r²SCAN, of the electrons alone, at long wavelengths gives Na2GeBr4 (space group Fmm2, No. 42) a birefringence of 0.076 and a refractive index of 1.942.
r²SCAN gives ordered PdCd0.5Zn0.5 (space group Cmmm, No. 65) a density of 10.45 g/cm³, a cohesive energy of 3.16 eV/atom and a states at Fermi level of 0.208 per eV per atom.
r²SCAN gives Ta2CuBe3 (space group R-3m) a volume of 12 Å³/atom.
r²SCAN predicts that lithium tetrahydridoberyllate (Li2BeH4) (space group Pc, No. 7) (spin-restricted) has a density of 0.70 g/cm³ and a cohesive energy of 2.65 eV/atom.
r²SCAN gives Lu2CuS4 (space group Fd-3m) a formation energy of -1.6 eV/atom.
r²SCAN gives SrNiP (space group P6_3/mmc, No. 194) a density of 4.95 g/cm³, an energy above competing phases of -26 meV/atom, a cohesive energy of 4.23 eV/atom and a states at Fermi level of 0.68 per eV per atom.
r²SCAN predicts that ScRuTe (space group F-43m, No. 216) has a net magnetic moment of 0.0 μB/atom.
r²SCAN+rVV10 gives PbO (space group P213) a bulk modulus of 38 GPa. Experiment gives PbO (massicot, Pbcm) a bulk modulus of 23 GPa (isothermal).